{"formula": "AlLa2O6Sc", "sg": "R-3", "xc": "WC", "E_f [eV/atom]": -3.49}